Calculated properties

α-As2Mg3; HSE06 with spin-orbit coupling where it matters, averaged at 300 K; mean hole mass in HSE06: 1.12 mₑ
tetragonal FTl [P4/nmm]; HSE06 with spin-orbit coupling where it matters, averaged at 300 K, over all directions; mean hole mass in HSE06: 1.41 mₑ